Computed values

Calculations on rhombohedral W₇Mo intermetallic in R3̄m with r2SCAN meta-GGA yield an average phonon frequency of the W atoms of 161 cm⁻¹ and an average phonon frequency of the Mo atoms of 217 cm⁻¹. With r2SCAN meta-GGA, we obtain for In2F3 in C2/m a specific isochoric heat capacity c_v at T = 298 K of 0.401 J/g·K. Calculations on BaBe2Si2O7 in Pmn21 (at 600 K) with r2SCAN meta-GGA yield a κ_lat of 3.3 W/m-K, a lattice contribution to thermal conductivity in the isotopically pure limit of 3.3 W/m-K, a κ_ph with boundary scattering for 100 nm grains of 2.8 W/m-K, a thermal diffusivity due to phonons of 1.0 mm²/s, a volumetric heat capacity at constant volume of 3.17 MJ/(m³ K) and an anharmonic phonon line width in % of frequency (heat-capacity-weighted average) of 2.4. Calculations on triclinic ZnFe(CO₃)₂ in P1̄ (at a temperature of 600 K) with r2SCAN+U yield a frequency below which phonons contribute 50% of κ_L in 100 nm grains of 103 cm⁻¹ and a frequency below which phonons contribute 90% of κ_L in 100 nm grains of 302 cm⁻¹. Calculations on p-type transport in monoclinic bismuth indium oxide BiInO₄ in P2/c with r2SCAN + SOC (remark: The undoped crystal's own electrons and holes change the coefficient by 10 μV/K or more up to 10¹⁹ per cm³ at 300 K, up to 10²⁰ at 600 K and up to 10²¹ at 900 K, and the second set's often at heavier doping and lower temperature too. Those values, of which some even have their sign reversed, hang on the gap, and on giving electrons and holes the same relaxation time. r2SCAN usually makes a gap too narrow. HSE06 gives these bands a gap of 1.16 eV) yield a Seebeck coefficient at 600 K and a carrier concentration of 1e+18 cm⁻³ of -168 μV/K, a Seebeck coefficient at 600 K and a carrier concentration of 1e+19 cm⁻³ of -152 μV/K, a Seebeck coefficient at 600 K and a carrier concentration of 1e+20 cm⁻³ of 308 μV/K and a Seebeck coefficient at 600 K and a carrier concentration of 1e+21 cm⁻³ of 259 μV/K. Calculations on monoclinic barium strontium iridium oxide Ba₂SrIrO₆ in C2/m with r2SCAN meta-GGA (remark: without LO-TO splitting) yield a top zone-centre optical mode of 755 cm⁻¹. Calculations on p-type transport in orthorhombic PN₂H in P2₁2₁2₁ with r2SCAN + SOC yield a max. power factor/τ (T = 300 K) of 5.1 ×10¹⁰ W/(m K² s), a max. power factor/τ (T = 600 K) of 13 ×10¹⁰ W/(m K² s) and a max. power factor/τ (T = 900 K) of 23 ×10¹⁰ W/(m K² s). Calculations on the Al 2p3/2 core level of D022 VAl3 in I4/mmm with HSE06 hybrid DFT yield a binding energy relative to the Fermi level of 72.51 eV. With r2SCAN+U, we obtain for the oxygen 1s core state in γ-Ni₂SiO₄ a core-electron binding energy (CEBE) measured from the VB top of 529.35 eV. Calculations on monoclinic Ca₂RhSbO₆ in P2₁/c with r2SCAN meta-GGA yield a specific isochoric heat capacity c_v at T = 298 K of 0.481 J/g·K. Calculations on hexagonal strontium copper antimonide SrCuSb in P6₃/mmc with r2SCAN+rVV10 yield a wavenumber shift per unit pressure of the highest-lying mode of 5.8 cm-1/GPa, a mode Grüneisen parameter γ of the highest optical phonon of 1.65, a lowest mode gamma of vibrations at 50 cm-1 or higher of -0.5 and a bulk modulus of 53 GPa. Calculations on cubic Na₃Bi with r2SCAN+rVV10 yield a Na root mean square displacement (1D RMSD) at 298 K of 0.215 Å and a Bi root mean square displacement (1D RMSD) at 298 K of 0.146 Å.